Simulation summary

Formula	Space group	System	Theory	Remark	Result
the gas-phase ion-pair formation e⁻ + ReMe4 → ReMe3⁺ + CH3⁻ + e⁻	-	-	PBE0-D3(BJ)//ωB97X-D3(BJ)	not checked against measurements	thermochemical threshold at 0 K 9.15 eV
lone Cu atom adsorbed on H-covered Ge(100)-2×1 (two H per dimer, one on each Ge atom)	-	-	rev-vdW-DF2	the same calculation in r2SCAN+rVV10 missed its lab check on metal adatoms; the adatom is metastable, as it's lower once it enters or rearranges the surface	adatom adsorption energy E_ads (gas-phase atom as zero, negative if bound) -1.496 eV
reaction 4 Al(CH3)3(g) + 1/2 [ScI3]2(g) → Al3Sc(s) + AlI3(g) + 6 C2H6(g)	-	-	ωB97M-V with measured sublimation enthalpies and rev-vdW-DF2's formation energy of the solid	this method missed its lab check	enthalpy change of the reaction at 298 K -2.55 eV
hydroxylated m-ZrO2(-111) surface (4.5 bridging OH/nm²)	-	reaction [C6H6N]* + Ru(tmm)(CO)3 → [C6H6N]Ru(tmm)(CO)2* + CO (Ru(tmm)(CO)3 = tricarbonyl(trimethylenemethane)ruthenium) at a full inhibitor layer of aniline (bound by aniline + OH* → C6H6N* + H2O; 2.3 per nm²), 1.33 nm² of surface per supercell	ωB97M-V//r²SCAN+rVV10	not checked against measurements	ΔEr for forming the adsorbed products from the non-interacting reactants 0.34 eV
lead zirconate titanate 50/50	R3m	Zn(Pb), substitutional site 3a, coordination number 9 with O ligands, mean bond length at the site 2.77 Å	r²SCAN with HSE06 band edges	may be too deep; the carriers may be the host's own; a charge may not be stable	zero-phonon energy for hole capture at a centre of charge -2 3.00 eV; E_rel (h⁺ capture at q = -2) 1.27 eV; avg. phonon energy (h⁺ capture at q = -2) 31 meV; lower-bound estimate of the Huang–Rhys parameter S for hole trapping in charge state -2 41.6; classical barrier height Eb for nonradiative h⁺ capture at q = -2 0.59 eV; emission linewidth at 300 K for hole capture by the -2 charge state 0.64 eV
the aqueous oxidation of the Si-Ge bond of SiH2(GeH3)-GeH3 (a cluster model of SiGe) by H2O2 with H3O⁺	-	3 further explicit waters, etchant at 1 mol/L, its parts already together, one-step oxidation	ωB97M-V/C-PCM//B3LYP-D4	this method missed its lab check; ωB97M-V's barriers for Ge and SiGe are far above those from measured etch rates	Gibbs energy of activation at 25 °C taken as the largest increase from the reactants or any preceding minimum 137.3 kJ mol⁻¹; log10 of the Eyring rate constant per bond (s⁻¹) at 25 °C and 1 M preassociated etchant -11.3
α-cristobalite SiO2(101) with 4.9 single silanols per nm²	-	etch step (*O)3SiF + PF3(g) → (*O)2SiF2 + *OPF2 (PF3 breaking the Si-O back bond), 1.63 nm² cell	RPBE//r²SCAN+rVV10	not checked against measurements	reactant adsorption energy (negative if bound) 0.14 eV; energy of reaction (infinitely separated reactants to product) 1.55 eV
a-InGaZnO (In:Ga:Zn = 1:2:1)	-	In atom (neighbours O at 2.09, 2.11, 2.15, 2.17 and 2.34 Å; nearest metal Ga at 3.04 Å; 4.82 Å from the defect) at an O vacancy (charge +1; the missing O was bonded to 1 In, 1 Ga and 1 Zn; nearest metals Ga at 2.0 Å, Zn at 2.0 Å, In at 2.9 Å, Ga at 3.1 Å and Ga at 3.2 Å)	DFT (r2SCAN)	a learned potential made the glass; this form is never the stable one in HSE06	integrated s spin density within the atom's PAW sphere 0.004 electrons; spin-up minus spin-down p occupancy of the atom's PAW sphere 0.000 electrons; d contribution to the atomic spin moment inside the PAW sphere 0.000 electrons
the reaction CH3C(O)CC(CH3)O* → CH3C(C)O* + CH3CO* on Ir(111)	-	-	harmonic transition-state theory on rev-vdW-DF2	this method missed its lab check on barriers	decadic logarithm of the forward rate coefficient in s⁻¹ at 200 °C 5.0; decadic logarithm of the forward rate coefficient in s⁻¹ at 300 °C 6.3; decadic logarithm of the forward rate coefficient in s⁻¹ at 400 °C 7.1; log10 of the site-normalized backward rate constant in s⁻¹ at unit coverages, 300 °C 2.4
W (110), bare	-	reaction Mo(CO)6 → Mo(CO)5* + CO* at a full inhibitor layer of 1-hexyne (bound by BuCCH → C6H9* + ½ H2; 5.4 per nm²), less one molecule per cell,, 1.48 nm² of surface per supercell	r²SCAN+rVV10	not checked against measurements; a structure isn't fully relaxed; other bonds change too; the top may be a constrained point on the way into the layer; the true top may be higher	apparent barrier (transition state vs. separated reactants) 1.39 eV; increase in TS energy caused by the inhibitor, relative to the uninhibited surface, each at its best site 6.99 eV
aluminium nitride	P6_3mc	hexagonal wurtzite, one-dimensional strain perpendicular to (10-10), lateral cell dimensions kept constant	RPBE	-	Cauchy stress at 17.2% tensile strain 39.7 GPa; Cauchy stress at 18% tensile strain 39.5 GPa; Cauchy stress at 19.5% tensile strain 38.5 GPa; Cauchy stress at 21% tensile strain 34.7 GPa
a shorted capacitor of wurtzite GaN (0001) between Mo-ended MoN(0001) electrodes	-	8 cation planes thick, NiAs-type MoN strained to fit the film, single domain	r²SCAN+rVV10	the same calculation in HSE06 missed its lab check; an interface reacted; carriers spilled into the film in r2SCAN+rVV10, so barriers and fields reflect a pinned band edge, not the interface; in GaN, electron barriers came out too high and hole barriers too low	electron Schottky barrier height with polarization pointing away from the interface -0.17 eV; n-type Schottky barrier with polarisation pointing towards the interface 0.42 eV; p-type Schottky barrier with polarisation pointing away from the interface 2.47 eV; φBp at the interface where P points from the film into the electrode 1.87 eV
the gas-phase dissociation TeMe(SiH3) → TeMe + SiH3	-	-	B2GP-PLYP-D3(BJ)//ωB97X-D3(BJ)	not checked against measurements	bond cleavage energy at 0 K 2.59 eV
HCHO–TiSi2(131) adsorption system (Strukturbericht C54 substrate, Si/Ti termination, Miller indices in the a < b < c setting)	-	-	rev-vdW-DF2	this method missed its lab check	binding energy to the surface (negative if bound) -2.31 eV; formation energy E_f with respect to gaseous CH4, H2O and H2 0.03 eV
gas-phase reaction e + AlH2(NH2) → AlH(NH2) + H⁺ + 2e	-	-	PBE0-D3(BJ)//ωB97X-D3(BJ)	not checked against measurements	thermochemical threshold at 0 K 17.07 eV
LaAlO3 with an amorphous structure	-	reaction La-O + H2O → La-OH + H-O of one molecule with one La-O bond, attack at the La of one LaO8 unit, on a typical 2.48 Å bond whose leaving O is shared by 4 La at 94°, 98° and 147° to it	rev-vdW-DF2 on r²SCAN+rVV10 geometries	the same calculation in r2SCAN+rVV10 missed its lab check on reaction energies; a learned potential made the glass; other bonds change too; the search is unsure in glasses with a metal; the attacked bond doesn't fully break	reaction energy ΔE referenced to the isolated molecule and the bare glass, negative if favorable -0.27 eV
CH2OH(a) → CHOH(a) + H(a) on the Ru(0001) facet	-	-	harmonic transition-state theory on rev-vdW-DF2	this method missed its lab check on barriers	decadic logarithm of the forward rate coefficient in s⁻¹ at 200 °C 11.1; decadic logarithm of the forward rate coefficient in s⁻¹ at 300 °C 11.5; decadic logarithm of the forward rate coefficient in s⁻¹ at 400 °C 11.7; log10 of the site-normalized backward rate constant in s⁻¹ at unit coverages, 300 °C 8.3
transition state of the gas-phase reaction HN(CH3)2 + Si(OCH3)(OSiH3)3 → CH3OH + Si(OSiH3)3(N(CH3)2)	-	singlet path, step 2 of 2; second reactant: a molecular model of a methoxy group; surface modeled: silica	ωB97X-D3(BJ)	-	r(H–N) of the scissile bond 1.16 Å; Mayer bond order of the H–N bond broken in the reaction 0.63; r(Si–O) of the scissile bond 2.71 Å; Mayer bond order of the Si–O bond broken in the reaction 0.06; hydrogen–oxygen distance for the bond that the reaction forms 1.37 Å; hydrogen-oxygen bond order from Mayer analysis for the bond that the reaction forms 0.34
gas-phase reaction Al(CH3CH(CH3)O)(CH3)2 + cyclo[NHSiH2NHSiH2] → Al(cyclo[NSiH2NHSiH2])(CH3)2 + CH3CH(CH3)OH	-	second reactant: a molecular model of a silazane ring of two Si; surface modeled: silicon nitride	PBE0-D3(BJ)//ωB97X-D3(BJ)	not checked against measurements; a structure keeps a stray imaginary mode	H(products) − H(reactants) at 298 K 19.7 kJ mol⁻¹
(Zn, Si)-codoped w-GaN with Zn on 8.33% and Si on 8.33% of cation sites	-	(0001) film, +2% epitaxial strain, one Ga40Zn4Si4N48 SQS supercell, single-domain state	DFT-PBEsol	the same calculation in r2SCAN+rVV10 missed its lab check	piezoelectric strain coefficient d33,f of a clamped thin film, normal to the film plane 2.89 pm/V
Zr substituting for Al at the Σ5 (310)[001] symmetric tilt grain boundary in NiAl with the CsCl structure	-	one solute per 0.78 nm² of boundary area	DFT-PBEsol	not checked against measurements	energy of the solute at its most stable segregation site minus that on a substitutional site in bulk NiAl -0.89 eV
wurtzite-type Al0.67Sc0.33N with gallium substituted on 8.33% of the cation sites	-	zero stress, one Al28Sc16Ga4N48 special quasirandom structure (SQS)	DFT-PBEsol	the same calculation in r2SCAN+rVV10 missed its lab check	kt² 22.1 %
amorphous In-Zn oxide (In:Zn = 1:3)	-	H atom (neighbours Zn at 1.69 Å (which has 3 O), In at 1.87 Å (5 O); nearest O at 2.41 and 2.51 Å) at interstitial H (charge -1; as H on metal; nearest metals Zn at 1.7 Å, In at 1.9 Å, Zn at 2.6 Å, Zn at 2.8 Å and Zn at 3.2 Å)	DFT (r2SCAN)	such values missed their lab check, which had only other elements; a learned potential made the glass; usually not the lowest form at this charge	²H QCC (C_Q) 0.060 MHz; asymmetry parameter of the nuclear quadrupole interaction 0.39
polar orthorhombic Hf0.5Zr0.5O2 (space group Pca2_1) with 6.25% of the cations replaced by Ba and 12.5% by Ta	-	zero stress, one Hf13Zr13Ta4Ba2O64 special quasirandom structure (SQS)	r²SCAN+rVV10	-	cell volume normalised by the number of cation sites 34.14 Å^3; mean polar off-site displacement of the anion sublattice from fluorite 0.298 Å
gas-phase dissociative ionization e⁻ + Ge(vinyl)2 → Ge(vinyl) + C2H3⁺ + 2 e⁻	-	-	B2GP-PLYP-D3(BJ)//ωB97X-D3(BJ)	not checked against measurements	thermochemical threshold at 0 K 11.85 eV
(001)-oriented SrRuO3/P4mm-BaTiO3/SrRuO3 heterostructure with SrO-terminated electrodes under short-circuit boundary conditions	-	monodomain ferroelectric of 17 cation planes with TiO2 terminations, biaxially strained by -2%, cubic-perovskite-type SrRuO3 epitaxially strained to it, atomically sharp interfaces	PBEsol on r²SCAN+rVV10 geometries	not checked against measurements; sensitive to spin; a band edge is near the Fermi level in r2SCAN+rVV10, so carriers may spill into the film	out-of-plane electric field Ez inside the film (negative if antiparallel to P) -3.3 MV/cm
clean amorphous InGaZnO4 surface	-	N atom (bonded to 2 C and Sn, and to Zn of the surface) of intact adsorbed Sn(NMe2)4, at a coverage of 0.86/nm²	PBEsol ΔSCF on r²SCAN+rVV10 geometries	not checked against measurements; one small patch, and a learned potential made the glass	N 1s BE shift vs. N bonded to 2 C and Sn in Sn(NMe2)4(g) 1.18 eV
amorphous In-Zn-O with In:Zn = 1:1	-	O atom (bonded to 2 In and 2 Zn; 3.82 Å from the defect) at interstitial H (charge -1; as H on metal; nearest metals Zn at 1.7 Å, Zn at 1.8 Å, In at 2.8 Å, Zn at 2.9 Å and Zn at 3.1 Å)	DFT (r2SCAN)	not checked against measurements; a learned potential made the glass; usually not the lowest form at this charge; without the cell's charged background, about 0.2 eV higher per unit of positive charge; with the core hole its sign may differ	O 1s XPS binding energy shift (initial-state approximation) referenced to the mean of all O sites in the defect-free film -0.59 eV; change in the atom's initial-state O 1s binding energy on introducing the defect -0.16 eV
Si nitride Si-N scission by H3PO4 (Si(NH2)2(OH)-NHSiH3 cluster, aqueous phase)	-	explicit solvation by 3 further H2O, 1 mol dm⁻³ etchant, associative mechanism as an alternative to the lowest route found	ωB97M-V/SMD//B3LYP-D4	this method missed its lab check; ωB97M-V's Si-N barriers are far below those from measured etch rates	Gibbs energy of activation at 25 °C taken as the largest increase from the reactants or any preceding minimum 63.6 kJ mol⁻¹
R3m-phase InGaZnO4 doped on the Zn site at Si/(Si + Zn) = 11.1 at.% (1.4×10²¹ Si atoms/cm³)	-	non-SOC calculation, crystal with distinct Ga and Zn layers, ordered array of charge-neutral dopants, undoped lattice constants from r2SCAN	TASK on r²SCAN geometries	the same calculation in HSE06 missed its lab check	ΔEBM (pristine host, rigid-band model, equal electron density) 1.798 eV; rigid-band conductivity effective mass of the pure host at the same free-electron density 0.639 m_0; bare plasma energy for the same number of electrons in the rigid bands of the undoped host 2.43 eV
gas-phase reaction Sn(NEtMe)4 → Sn(NHMe)(NEtMe)3 + C2H4	-	-	ωB97M-V//PBE0-D3(BJ)	not checked against measurements	ΔH‡ (298 K), one step 264.6 kJ mol⁻¹; ΔG^‡ for one step at 298 K, 1 bar 264 kJ mol⁻¹; ΔG^‡ for one step at 500 K, 1 bar 264 kJ mol⁻¹; ΔG^‡ for one step at 700 K, 1 bar 264 kJ mol⁻¹
HfO2 in the P21/c phase with Zr/(total cations) = 50% and the dopants filling adjacent cation sheets one at a time perpendicular to the polar cell's a axis	-	variable-cell relaxation to zero stress, Hf16Zr16O64 supercell	DFT (LDA)	-	tr(ε^S)/3 (static, relative) 18.5; lowest principal clamped static permittivity ε^S 15.0; middle principal static relative permittivity at fixed strain 19.2; maximum principal static dielectric constant, strain-clamped 21.2